- ordered Cd0.5Hg0.5ZrS3 (R32, rhombohedral), (0001) plane strained biaxially by +0.8%: DFT (PBEsol) ΔE vs. the undeformed cell 1.228 meV atom⁻¹, average in-plane normal stress (+ tensile, − compressive) 1.161 GPa
- ordered PbS0.5Se0.5 (R-3m, rhombohedral), +1.5% (0001) biaxial strain, out-of-plane dimension fixed: DFT (r2SCAN) ΔE vs. the undeformed cell 4.506 meV atom⁻¹, average in-plane normal stress (+ tensile, − compressive) 1.724 GPa
- CdZn5S3Se3 (Cm), +1.5% biaxial strain in the (100) plane: Stillinger-Weber (force field) ΔE vs. the undeformed cell 4.694 meV atom⁻¹, average in-plane normal stress (+ tensile, − compressive) 2.213 GPa
- Al1 B3 Sb4 (P-43m, cubic), +6.75% [001]/[110] shear strain: CHGNet 0.3.0 (machine-learned potential) ΔE vs. the undeformed cell 3.875 meV atom⁻¹, shear stress 1.235 GPa
- Mn3Pt (P63/mmc), +3% uniaxial strain along [1-100]: DFT (r2SCAN) (remark: doubtful: it includes the strain energy of another functional's geometry) ΔE vs. the undeformed cell 1.165 meV atom⁻¹
- ordered In0.8Al0.2As (I-4m2, tetragonal), -0.8% strain applied along the [100] axis: DFT (PBEsol) ΔE vs. the undeformed cell 0.444 meV atom⁻¹, uniaxial tensile stress (negative in compression) -0.608 GPa
- ordered W0.5Mo0.5 (P2/m, monoclinic), (001) plane strained biaxially by +3%: PET-OMAD-S (machine-learned potential) ΔE vs. the undeformed cell 35.13 meV atom⁻¹, average in-plane normal stress (+ tensile, − compressive) 11.86 GPa
- Zn6WTeN8 (Pm), -1.2% uniaxial strain along [001]: DFT (PBE) ΔE vs. the undeformed cell 1.002 meV atom⁻¹, uniaxial tensile stress (negative in compression) -2.064 GPa
- ordered In0.5Ga0.375Al0.125N (P3m1, trigonal), (11-20) plane strained biaxially by -1.5%: DFT (r2SCAN) ΔE vs. the undeformed cell 6.009 meV atom⁻¹, average in-plane normal stress (+ tensile, − compressive) -4.559 GPa
- GeSi3O8 (P321), +2% biaxial strain in the (0001) plane, other dimensions held: DFT (PBEsol) ΔE vs. the undeformed cell 2.221 meV atom⁻¹, average in-plane normal stress (+ tensile, − compressive) 1.274 GPa
- Cu3Al5 (Pm), +1% uniaxial strain along [100]: MACE-MPA-0 (machine-learned potential) ΔE vs. the undeformed cell 0.357 meV atom⁻¹, uniaxial tensile stress (negative in compression) 0.785 GPa
- ordered Mg0.2Hg0.8S (I-4, tetragonal), -1.5% strain applied along the [110] axis: DFT (r2SCAN) ΔE vs. the undeformed cell 0.621 meV atom⁻¹, uniaxial tensile stress (negative in compression) -0.487 GPa
- Ag1 Cl6 Cs2 Y1 (Fm-3m, cubic), (001) plane strained biaxially by -2%: SevenNet-l3i5 (machine-learned potential) ΔE vs. the undeformed cell 2.713 meV atom⁻¹, average in-plane normal stress (+ tensile, − compressive) -0.737 GPa
- Cd1 K1 Sb1 (P4/nmm, tetragonal), -3% (001) biaxial strain, out-of-plane dimension fixed: DFT (r2SCAN) ΔE vs. the undeformed cell 14.16 meV atom⁻¹, average in-plane normal stress (+ tensile, − compressive) -2.371 GPa
- Co1 Ni1 Si4 (R-3m, rhombohedral), +1.5% strain applied along the [0001] axis: GFN1-xTB (tight binding) ΔE vs. the undeformed cell 1.297 meV atom⁻¹, uniaxial tensile stress (negative in compression) 1.789 GPa
- B2 Na4 O5 (C2/c, monoclinic), (100) plane strained biaxially by -1%: DFT (PBE) ΔE vs. the undeformed cell 0.752 meV atom⁻¹, average in-plane normal stress (+ tensile, − compressive) -0.816 GPa